- bare TiN(100) surface, reaction MoO2Cl2 → MoO2Cl* + Cl* at a full inhibitor layer of p-toluidine (bound by toluidine → C7H8N* + ½ H2; 5.6 per nm²), 1.78 nm² supercell, gas pressure 10 Pa: transition-state theory on rev-vdW-DF2//r²SCAN+rVV10 (remark: not checked against measurements; from a constrained structure, not a true saddle; the final products' energy is unknown; the inhibitors move aside, over an unknown barrier; with estimated vibrations) log10 of the net rate per site in s⁻¹ at 250 °C, ignoring competing reactions -40.0, log10 of the net rate per site in s⁻¹ at 400 °C, ignoring competing reactions -31.5, log10 of the net rate per site in s⁻¹ at 550 °C, ignoring competing reactions -26.1
- amorphous Si3N4 with 4.3 NH2 and 4.3 NH per nm², reaction [C8H18O3P]* + Ru(tmm)(CO)3 → [C8H18O3P]Ru(tmm)(CO)2* + CO (Ru(tmm)(CO)3 = tricarbonyl(trimethylenemethane)ruthenium) at a full inhibitor layer of octylphosphonic acid (bound by OctPO3H2 + NH2* → PC8H18O3* + NH3; 4.3 per nm²), less one molecule per cell,, 1.16 nm² cell, gas at 10 Pa: transition-state theory on rev-vdW-DF2//r²SCAN+rVV10 (remark: not checked against measurements; a lower path may exist; a structure isn't fully relaxed; energies may be too low, as the slab itself rearranged; from a constrained structure, not a true saddle; its edge-sharing tetrahedra may be unusually reactive; one patch of a glass that a learned potential made; the final products' energy is unknown; the reference layer relaxed to a lower form; the slab has a lower form; with estimated vibrations) log10 of the net rate per site in s⁻¹ at 150 °C, ignoring competing reactions -56.8, log10 of the net rate per site in s⁻¹ at 250 °C, ignoring competing reactions -46.0, log10 of the net rate per site in s⁻¹ at 350 °C, ignoring competing reactions -38.6
- clean Mo(110), reaction Mo(CO)6 → Mo(CO)5* + CO* at a full inhibitor layer of octylphosphonic acid (bound by OctPO3H2 → PC8H18O3* + ½ H2; 5.9 per nm²), 1.54 nm² supercell, gas pressure 10 Pa: transition-state theory on rev-vdW-DF2//r²SCAN+rVV10 (remark: not checked against measurements; from a constrained structure, not a true saddle; the final products' energy is unknown; the inhibitors move aside, over an unknown barrier; with estimated vibrations) log10 of the net rate per site in s⁻¹ at 150 °C, ignoring competing reactions -167.4, log10 of the net rate per site in s⁻¹ at 250 °C, ignoring competing reactions -136.1, log10 of the net rate per site in s⁻¹ at 350 °C, ignoring competing reactions -114.8
- amorphous HfO2 film surface with an areal OH density of 6.7/nm², reaction O-H* + HfCp(NMe2)3 → O-Hf(C5H5)(NMe2)2* + HNMe2 (HfCp(NMe2)3 = (cyclopentadienyl)tris(dimethylamido)hafnium) at a full inhibitor layer of trimethoxy(phenyl)silane (bound by SiPh(OMe)3 + H* → SiC8H11O2* + CH4O; 2.5 per nm²), 1.19 nm² supercell, gas pressure 10 Pa: transition-state theory on ωB97M-V//r²SCAN+rVV10 (remark: not checked against measurements; a structure isn't fully relaxed; from a constrained structure, not a true saddle; one patch of a glass that a learned potential made; the final products' energy is unknown; with estimated vibrations) log10 of the net rate per site in s⁻¹ at 150 °C, ignoring competing reactions -64.7, log10 of the net rate per site in s⁻¹ at 250 °C, ignoring competing reactions -53.7, log10 of the net rate per site in s⁻¹ at 350 °C, ignoring competing reactions -46.2
- bare Ru(0001), reaction [C4H9S]* + SiH(NMe2)3 → NMe2* + [C4H9S]SiH(NMe2)2 (SiH(NMe2)3 = tris(dimethylamino)silane) at a full inhibitor layer of butanethiol (bound by BuSH → C4H9S* + ½ H2; 5.7 per nm²), less one molecule per cell,, 1.57 nm² cell, gas at 10 Pa: transition-state theory on optB88-vdW//r²SCAN+rVV10 (remark: not checked against measurements; from a constrained structure, not a true saddle; the final products' energy is unknown; with estimated vibrations) log10 of the net rate per site in s⁻¹ at 150 °C, ignoring competing reactions -51.6, log10 of the net rate per site in s⁻¹ at 250 °C, ignoring competing reactions -42.5, log10 of the net rate per site in s⁻¹ at 350 °C, ignoring competing reactions -36.3
- amorphous Ta2O5 (4.7 OH nm⁻²) after the ligand exchange O-H* + RuCpEt(CO)2 → O-Ru(C5H5)(CO)2* + C2H6, reaction Ru(C5H5)(CO)2* + H2 → RuH(CO)2* + CpH, 1.27 nm² supercell, gas pressure 10 Pa: transition-state theory on ωB97M-V//r²SCAN+rVV10 (remark: not checked against measurements; a higher saddle may lie on the way; one patch of a glass that a learned potential made; other bonds change too; the slab has a lower form) log10 of the net rate per site in s⁻¹ at 150 °C, ignoring competing reactions -13.1, log10 of the net rate per site in s⁻¹ at 250 °C, ignoring competing reactions -10.2, log10 of the net rate per site in s⁻¹ at 350 °C, ignoring competing reactions -8.2, log10 of the net rate per site in s⁻¹ at 450 °C, ignoring competing reactions -6.8
- amorphous InGaZnO4 film surface with an areal OH density of 6.9/nm², reaction [C6H5N]H* + Ru(EtCp)2 → [C6H5N]Ru(EtCp)* + EtCpH (Ru(EtCp)2 = bis(ethylcyclopentadienyl)ruthenium) at a full inhibitor layer of aniline (bound by aniline + OH* → C6H6N* + H2O; 4.3 per nm²), 1.16 nm² supercell, gas pressure 10 Pa: transition-state theory on optB88-vdW//r²SCAN+rVV10 (remark: not checked against measurements; from a constrained structure, not a true saddle; its electronic state is in doubt; one patch of a glass that a learned potential made; the final products' energy is unknown; the slab has a lower form; with estimated vibrations) log10 of the net rate per site in s⁻¹ at 150 °C, ignoring competing reactions -62.3, log10 of the net rate per site in s⁻¹ at 250 °C, ignoring competing reactions -50.6, log10 of the net rate per site in s⁻¹ at 350 °C, ignoring competing reactions -42.7
- clean W(110), reaction C3H7O* → C3H6O + H* at a full inhibitor layer of isopropanol (bound by iPrOH → C3H7O* + ½ H2; 4.0 per nm²), A = 1.48 nm² per cell: transition-state theory on optB88-vdW//r²SCAN+rVV10 (remark: r2SCAN+rVV10 missed its lab check on layers' densities and losses; the loss may only thin the layer; with estimated vibrations) log10 of the net rate per site in s⁻¹ at 150 °C, ignoring competing reactions -1.2, log10 of the net rate per site in s⁻¹ at 250 °C, ignoring competing reactions 2.2, log10 of the net rate per site in s⁻¹ at 350 °C, ignoring competing reactions 4.5, log10 of the net rate per site in s⁻¹ at 450 °C, ignoring competing reactions 5.9
- bare Pt(111), reaction Hf(NMe2)4 → Hf(NMe2)3* + NMe2* (Hf(NMe2)4 = tetrakis(dimethylamido)hafnium) at a full inhibitor layer of butylphosphonic acid (bound by BuPO3H2 → PC4H10O3* + ½ H2; 4.8 per nm²), less one molecule per cell,, 1.67 nm² cell, gas at 10 Pa: transition-state theory on optB88-vdW//r²SCAN+rVV10 (remark: not checked against measurements; a surface atom is drawn up, over an unknown barrier; from a constrained structure, not a true saddle; the final products' energy is unknown; the reference layer relaxed to a lower form; with estimated vibrations) log10 of the net rate per site in s⁻¹ at 150 °C, ignoring competing reactions -38.6, log10 of the net rate per site in s⁻¹ at 250 °C, ignoring competing reactions -32.5, log10 of the net rate per site in s⁻¹ at 350 °C, ignoring competing reactions -28.5
- amorphous MoO3 with 4.1 OH per nm² (a model of molybdenum's native oxide), carrying the product of MoOCl4 → MoOCl3* + Cl*, reaction MoOCl3* + H2 → MoHCl3(OH)*, 1.46 nm² supercell, gas pressure 10 Pa: transition-state theory on rev-vdW-DF2//r²SCAN+rVV10 (remark: not checked against measurements; one patch of a glass that a learned potential made; the precursor's own reaction is doubtful; the product can fall back, so it assumes a further step that takes 1 s; with estimated vibrations) log10 of the net rate per site in s⁻¹ at 150 °C, ignoring competing reactions -26.0, log10 of the net rate per site in s⁻¹ at 250 °C, ignoring competing reactions -23.2, log10 of the net rate per site in s⁻¹ at 350 °C, ignoring competing reactions -21.4, log10 of the net rate per site in s⁻¹ at 450 °C, ignoring competing reactions -20.1
- amorphous SiO2 with 4.1 OH per nm², reaction O-H* + Ru(tmm)(CO)3 → O-Ru(CO)3(tmm·H)* (Ru(tmm)(CO)3 = tricarbonyl(trimethylenemethane)ruthenium) at a full inhibitor layer of phenol (bound by phenol + OH* → C6H5O* + H2O; 4.1 per nm²), less one molecule per cell,, 1.45 nm² cell, gas at 10 Pa: transition-state theory on optB88-vdW//r²SCAN+rVV10 (remark: not checked against measurements; from a constrained structure, not a true saddle; one patch of a glass that a learned potential made; the product can fall back, so it assumes a further step that takes 1 s; the slab has a lower form; with estimated vibrations) log10 of the net rate per site in s⁻¹ at 150 °C, ignoring competing reactions -27.9, log10 of the net rate per site in s⁻¹ at 250 °C, ignoring competing reactions -25.3, log10 of the net rate per site in s⁻¹ at 350 °C, ignoring competing reactions -23.5
- native W oxide modelled as amorphous WO3 at an OH density of 4.1 nm⁻², after the reaction O-H* + MoOF4 → O-MoOF3* + HF, reaction MoOF3* + H2 → MoHF3(OH)*, 1.46 nm² supercell, gas pressure 10 Pa: transition-state theory on optB88-vdW//r²SCAN+rVV10 (remark: not checked against measurements; from a constrained structure, not a true saddle; one patch of a glass that a learned potential made; the precursor's own reaction is doubtful; the product can fall back, so it assumes a further step that takes 1 s; with estimated vibrations) log10 of the net rate per site in s⁻¹ at 150 °C, ignoring competing reactions -23.1, log10 of the net rate per site in s⁻¹ at 250 °C, ignoring competing reactions -20.9, log10 of the net rate per site in s⁻¹ at 350 °C, ignoring competing reactions -19.3, log10 of the net rate per site in s⁻¹ at 450 °C, ignoring competing reactions -18.3
- amorphous Al2O3 with 7.2 OH per nm², reaction GeCl4 → GeCl3* + Cl* (with one of the surface's OH pulled off it and onto the Ge, so that the unit has no bond to the surface), 1.11 nm² cell, gas at 10 Pa: transition-state theory on optB88-vdW//r²SCAN+rVV10 (remark: r2SCAN+rVV10 missed its lab check on sticking probabilities; a lower path may exist; a product has no bond to the surface, and might desorb; includes a surface proton's move; one patch of a glass that a learned potential made; the product can fall back, so it assumes a further step that takes 1 s; the saddle may be that of another motion; the slab has a lower form; with estimated vibrations) log10 of the net rate per site in s⁻¹ at 150 °C, ignoring competing reactions -1.2, log10 of the net rate per site in s⁻¹ at 250 °C, ignoring competing reactions -3.3, log10 of the net rate per site in s⁻¹ at 350 °C, ignoring competing reactions -5.0, log10 of the net rate per site in s⁻¹ at 450 °C, ignoring competing reactions -6.2
- H-covered Si0.5Ge0.5(100)-(2×1) in which both atoms of every dimer carry one H each, reaction Si-H* + SiH3Cl → Si-Cl* + SiH4, 1.22 nm² supercell, gas pressure 10 Pa: transition-state theory on optB88-vdW//r²SCAN+rVV10 (remark: r2SCAN+rVV10 missed its lab check on sticking probabilities; one random arrangement of the alloy; with estimated vibrations) log10 of the net rate per site in s⁻¹ at 150 °C, ignoring competing reactions -14.1, log10 of the net rate per site in s⁻¹ at 250 °C, ignoring competing reactions -11.1, log10 of the net rate per site in s⁻¹ at 350 °C, ignoring competing reactions -9.1, log10 of the net rate per site in s⁻¹ at 450 °C, ignoring competing reactions -7.6
- wurtzite CoO(0001) with 5.7 bridging OH per nm² (a model of native cobalt oxide), reaction O-[C6H11]* + HfCl4 → O-HfCl3* + [C6H11]Cl* at a full inhibitor layer of 3-hexyne (bound by hexyne + H* → C6H11*; 2.8 per nm²), less one molecule per cell,, 1.40 nm² supercell, gas pressure 10 Pa: transition-state theory on HSE06-D3(BJ)//r²SCAN+rVV10 (remark: not checked against measurements; an unconfirmed saddle; other bonds change too; the product can fall back, so it assumes a further step that takes 1 s; with estimated vibrations) log10 of the net rate per site in s⁻¹ at 150 °C, ignoring competing reactions -28.4, log10 of the net rate per site in s⁻¹ at 250 °C, ignoring competing reactions -20.5, log10 of the net rate per site in s⁻¹ at 350 °C, ignoring competing reactions -15.1
- clean Co(0001), reaction MoCl5 → MoCl4* + Cl* at a full inhibitor layer of butanal (bound by butanal → C4H7O* + ½ H2; 6.1 per nm²), 1.47 nm² supercell, gas pressure 10 Pa: transition-state theory on r²SCAN+rVV10 (remark: not checked against measurements; a product has no bond to the surface, and might desorb; an unconfirmed saddle; the adsorbed precursor is ionized, so this holds only at about one per cell; the inhibitors move aside, over an unknown barrier; the product can fall back, so it assumes a further step that takes 1 s; with estimated vibrations) log10 of the net rate per site in s⁻¹ at 250 °C, ignoring competing reactions -10.8, log10 of the net rate per site in s⁻¹ at 400 °C, ignoring competing reactions -8.9, log10 of the net rate per site in s⁻¹ at 550 °C, ignoring competing reactions -9.6
- clean Cu(111), reaction Ru(tmm)(CO)3 → Ru(tmm)(CO)2* + CO* (Ru(tmm)(CO)3 = tricarbonyl(trimethylenemethane)ruthenium) at a full inhibitor layer of (dimethylamino)dimethyl(octyl)silane (bound by SiMe2(nOct)(NMe2) → SiC12H28N* + ½ H2; 1.3 per nm²), less one molecule per cell,, 1.48 nm² supercell, gas pressure 10 Pa: transition-state theory on rev-vdW-DF2//r²SCAN+rVV10 (remark: not checked against measurements; the product can fall back, so it assumes a further step that takes 1 s; with estimated vibrations) log10 of the net rate per site in s⁻¹ at 150 °C, ignoring competing reactions -0.8, log10 of the net rate per site in s⁻¹ at 250 °C, ignoring competing reactions -3.1, log10 of the net rate per site in s⁻¹ at 350 °C, ignoring competing reactions -4.7
- clean (001) surface of C54-TiSi2, reaction C2H3O2* + H2 → AcOH + H* at a full inhibitor layer of acetic acid (bound by AcOH → C2H3O2* + H*; 3.2 per nm²), 1.57 nm² supercell, gas pressure 10 Pa: transition-state theory on rev-vdW-DF2//r²SCAN+rVV10 (remark: r2SCAN+rVV10 missed its lab check on layers' densities and losses; other bonds change too; the loss may only thin the layer; the saddle covers only part of the step; the slab has a lower form) log10 of the net rate per site in s⁻¹ at 150 °C, ignoring competing reactions -9.4, log10 of the net rate per site in s⁻¹ at 250 °C, ignoring competing reactions -5.9, log10 of the net rate per site in s⁻¹ at 350 °C, ignoring competing reactions -3.8, log10 of the net rate per site in s⁻¹ at 450 °C, ignoring competing reactions -2.6
- Si(100)(2×1) saturated with one OH/H pair per dimer (all OH on one side of the row), reaction O-[C3H9Si]* + Hf(NMe2)4 → O-Hf(NMe2)3* + [C3H9Si]NMe2 (Hf(NMe2)4 = tetrakis(dimethylamido)hafnium) at a full inhibitor layer of (dimethylamino)trimethylsilane (bound by SiMe3(NMe2) + H* → SiC3H9* + C2H7N; 3.4 per nm²), 1.18 nm² supercell, gas pressure 10 Pa: transition-state theory on ωB97M-V//r²SCAN+rVV10 (remark: not checked against measurements; from a constrained structure, not a true saddle; the final products' energy is unknown; with estimated vibrations) log10 of the net rate per site in s⁻¹ at 150 °C, ignoring competing reactions -46.1, log10 of the net rate per site in s⁻¹ at 250 °C, ignoring competing reactions -38.3, log10 of the net rate per site in s⁻¹ at 350 °C, ignoring competing reactions -33.0
- bare TiC(100) surface, reaction Ru(dmbd)(CO)3 → C9H9O3Ru* + H* (by C-H scission; Ru(dmbd)(CO)3 = tricarbonyl(2,3-dimethylbutadiene)ruthenium), 1.21 nm² supercell, gas pressure 10 Pa: transition-state theory on optB88-vdW//r²SCAN+rVV10 (remark: r2SCAN+rVV10 missed its lab check on sticking probabilities; the product can fall back, so it assumes a further step that takes 1 s; with estimated vibrations) log10 of the net rate per site in s⁻¹ at 150 °C, ignoring competing reactions -9.1, log10 of the net rate per site in s⁻¹ at 250 °C, ignoring competing reactions -7.6, log10 of the net rate per site in s⁻¹ at 350 °C, ignoring competing reactions -8.8, log10 of the net rate per site in s⁻¹ at 450 °C, ignoring competing reactions -9.7
- hydroxylated h-La2O3(0001) with 10.0 OH nm⁻², reaction [C6H5N]H* + Hf(NMe2)4 → [C6H5N]Hf(NMe2)3* + HNMe2 (Hf(NMe2)4 = tetrakis(dimethylamido)hafnium) at a full inhibitor layer of aniline (bound by aniline + OH* → C6H6N* + H2O; 3.3 per nm²), less one molecule per cell,, 1.20 nm² supercell, gas pressure 10 Pa: transition-state theory on HSE06-D3(BJ)//r²SCAN+rVV10 (remark: not checked against measurements; the slab has a lower form; the surface has many forms, and lower ones may exist; with estimated vibrations) log10 of the net rate per site in s⁻¹ at 150 °C, ignoring competing reactions -8.1, log10 of the net rate per site in s⁻¹ at 250 °C, ignoring competing reactions -7.4, log10 of the net rate per site in s⁻¹ at 350 °C, ignoring competing reactions -7.3